TaAl<sub>2</sub> (P4/nmm, No. 129); WC; calculated band-gap energy: 0.00 eV
Mg<sub>3</sub>Cd<sub>2</sub>ZnTe<sub>6</sub> (P-4m2, No. 115); DFT-r2SCAN; atomic volume: 33.4 Å³/atom
TiIrZnAl (F-43m, No. 216); GW (G0W0@r2SCAN); calculated band-gap energy: 0.64 eV
La4Ti3O12 (R-3), -1.2% biaxial strain in the (11-20) plane; DFT-PBEsol (remark: without LO-TO splitting); ω<sub>max</sub>(Γ): 759 cm^-1
cassiterite (SnO<sub>2</sub>), -0.8% uniaxial strain along [110]; rigid-ion Morse (force field); E(ε) − E(0): 0.933 meV/atom; uniaxial stress σ (positive in tension): -3.167 GPa
Ta<sub>2</sub>Hf<sub>2</sub>MoP<sub>5</sub> (P-6m2, No. 187), on the lattice of Ta2Nb2MoP5; SCAN; calculated band-gap energy: 0.00 eV
IrPtGeSi (Pmn2<sub>1</sub>, No. 31); DFT-HSE06; N(E) within ~0.2 eV of E<sub>F</sub>: 0.105 states/eV per atom
Hg<sub>4</sub>S<sub>2</sub>SeTe (I-4, No. 82); DFT (LDA); formation energy from the elements: -0.22 eV per atom
Cs2SrSn2Se2S2 (C2/m); PET-MAD-S 1.6 (machine-learned potential); formation energy from the elements: -1.28 eV per atom
Mg<sub>3</sub>HgS<sub>4</sub> (P-43m, No. 215), at 4 GPa; evGW@r2SCAN; calculated band-gap energy: 4.06 eV
HfTi<sub>4</sub>Mn (C2/m, No. 12); MACE-MPA-0 (machine-learned potential); G<sub>H</sub>: 56.42 GPa; polycrystalline Young's modulus (Hill): 149.2 GPa; Poisson's ratio (Hill): 0.323; longitudinal sound velocity v<sub>l</sub> (polycrystalline): 5.511 km s⁻¹; transverse wave speed c<sub>T</sub> in a polycrystalline solid: 2.821 km s⁻¹; elastic Debye temperature θ<sub>D</sub>: 368.9 K
Be<sub>4</sub>Te<sub>3</sub>Se (Amm2, No. 38), +3% biaxial strain in the (010) plane; SCAN+rVV10; E(ε) − E(0): 12.13 meV/atom; mean in-plane normal stress in the tension-positive convention: 2.870 GPa
Al2STeSe (No. 9); MS2; calculated band-gap energy: 2.83 eV
K<sub>2</sub>TaSBr<sub>5</sub> (I4mm, No. 107); DFT-PBEsol (remark: doubtful); CBM effective mass: 0.96 m_0
HgPbS (Pmn21); sX-LDA; atomic volume: 29.2 Å³/atom
ScNi<sub>2</sub>P<sub>2</sub> (I4/mmm, No. 139); PBEsol+DMFT; highest long-lived on-site d-electron moment in the paramagnetic (PM) phase: 0.006 Bohr magnetons; largest instantaneous d-shell magnetic moment: 0.952 Bohr magnetons; quasiparticle mass enhancement factor m*/m<sub>b</sub>: 1.114
CdZn<sub>2</sub>S<sub>2</sub>Te (Imm2, No. 44); DFT (LDA); calculated smallest direct gap: 0.486 eV
CdI2-type SiS<sub>2</sub>, +2.4% shear strain between [11-20] and [0001]; DD-r2SCANH; calculated band-gap energy: 2.50 eV
LaY<sub>2</sub>Tl<sub>3</sub>Se<sub>6</sub> (C2/m, No. 12); SevenNet-l3i5 (machine-learned potential); formation energy from the elements: -1.42 eV per atom
MnPtH<sub>6</sub> (R-3, No. 148); DFT (LDA); net spin moment: 0.00 μB/atom
CrB (Cmcm, No. 63), +1.5% shear strain between [001] and [010]; DFT-PBEsol; lowest optical phonon frequency at Γ (imaginary shown as negative): 285.1 cm^-1
211 MAX phase V<sub>2</sub>AlC, -1% biaxial strain in the (10-10) plane; DFT-r2SCAN; unit cell dimension c: 12.99 Å; mass per unit volume: 5.020 g/cc; ⟨d<sub>NN</sub>⟩: 2.175 Å; minimum first-shell coordination distance d<sub>min</sub> of V: 2.001 Å; maximum first-shell V–neighbour separation r<sub>max</sub>: 2.012 Å; (10-10) out-of-plane strain: 0.572 %; vs experiment: unstrained V2AlC (MAX phase, P63/mmc): a = 2.91, c = 13.19 Å; unstrained V2AlC (P63/mmc): density 4.81 g/cm³ (polycrystal)
InGa<sub>5</sub>AlP<sub>7</sub> (R3m, No. 160); r2SCAN+SOC; atomic volume: 21.0 Å³/atom
gamma-InSe, +2.4% biaxial strain in the (0001) plane; HSE06+D3(BJ); calculated band-gap energy: 0.66 eV; vs experiment: unstrained InSe (rhombohedral, R3m): band gap 1.32 eV (indirect)